r2SCAN meta-GGA run on Fe7PtN2 (space group Fm-3m) finished: shear modulus μ = 82 GPa, Young's modulus E = 219 GPa
r2SCAN+rVV10 run on CaCo2Si3 (space group Cmcm, no. 63) finished: shear modulus μ = 79 GPa, Young's modulus E = 201 GPa
r2SCAN+D4 run on AgAuCl4 (space group C2/c) finished: shear modulus μ = 6 GPa, Young's modulus E = 17 GPa
r2SCAN meta-GGA run on Mg3Pt4Ga (space group R3, no. 146) finished: shear modulus μ = 23 GPa, Young's modulus E = 66 GPa
DFT (PBEsol) run on Ni5GeP (space group P4/mmm) finished: shear modulus μ = 80 GPa, Young's modulus E = 214 GPa
r2SCAN+rVV10 run on Sc3HgO (space group Pm-3m, no. 221) finished: shear modulus μ = 85 GPa, Young's modulus E = 205 GPa
r2SCAN+rVV10 run on chalcopyrite In0.5Ga0.5As finished: shear modulus μ = 37 GPa, Young's modulus E = 93 GPa
r2SCAN+rVV10 run on SrErF5 (space group C2/c, no. 15) finished: shear modulus μ = 40 GPa, Young's modulus E = 105 GPa
r2SCAN meta-GGA run on K2PtIn (space group P4/nmm, no. 129) finished: shear modulus μ = 6 GPa, Young's modulus E = 16 GPa
r2SCAN+rVV10 run on BaAu2As4 (space group Fddd) finished: shear modulus μ = 14 GPa, Young's modulus E = 37 GPa
r2SCAN meta-GGA run on MnZn2Ga (space group P4/mmm, no. 123) finished: shear modulus μ = 56 GPa, Young's modulus E = 138 GPa
r2SCAN meta-GGA run on FeZr31N32 (space group Pm-3m) finished: shear modulus μ = 157 GPa, Young's modulus E = 393 GPa
r2SCAN meta-GGA run on Hf2Nb2C3 (space group C2/m, no. 12) finished: shear modulus μ = 146 GPa, Young's modulus E = 359 GPa
r2SCAN meta-GGA run on Gd16Bi15PO48 (space group R3, no. 146) finished: shear modulus μ = 33 GPa, Young's modulus E = 85 GPa
r2SCAN+rVV10 run on Th2Co2Tl (space group Cmmm, no. 65) finished: shear modulus μ = 33 GPa, Young's modulus E = 89 GPa
r2SCAN meta-GGA run on ZrIn3 (space group I4/mmm, no. 139) finished: shear modulus μ = 54 GPa, Young's modulus E = 134 GPa